Calculations on aqueous [Cr(NH2OH)(H2O)5]³⁺ (octahedral, quartet, ligand bound by 1 O on N, protonated at amine N; ligand, in any protonation state: hydroxylamine) with B3LYP-D4/C-PCM with no outer waters yield a bond length from Cr to the ligand's O on N of 1.909 Å, a shortest chromium–water bond length of 2.002 Å and a maximum Cr–O(water) bond length of 2.032 Å.